Computed values

Ca2AgGaTe4 (space group I-42m)
functional: MN15-L
computed minimum direct band gap: 1.703 eV